Calculated properties

Task: estimate the r²SCAN result for AuZn11In [C2/m].
Answer: field gradient Vzz (In) -9.28 ×10²¹ V/m², field gradient's asymmetry (In) 0.01, quadrupole coupling size (In) 173 MHz and highest NQR line (In) 28.9 MHz

Q: What does r²SCAN give for Sr2RhPdZn [Imm2]?
A: The field gradient Vzz (Sr) is 5.22 ×10²¹ V/m², the field gradient's asymmetry (Sr) is 0.98, the quadrupole coupling size (Sr) is 38.5 MHz, the highest NQR line (Sr) is 5.88 MHz, the field gradient Vzz (Rh) is -9.73 ×10²¹ V/m² and the field gradient's asymmetry (Rh) is 0.63.

Q: What does r²SCAN give for LaPd4B [P6/mmm]?
A: The field gradient Vzz (B) is -0.51 ×10²¹ V/m², the field gradient's asymmetry (B) is 0.00, the quadrupole coupling size (B) is 0.501 MHz and the highest NQR line (B) is 0.251 MHz.

Task: estimate the r2SCAN+U result for triclinic Cu2Mn3O24P6Ti [P1, no. 1].
Answer: field gradient Vzz (Ti) -3.73 ×10²¹ V/m², field gradient's asymmetry (Ti) 0.47, quadrupole coupling size (Ti) 22.3 MHz and highest NQR line (Ti) 4.66 MHz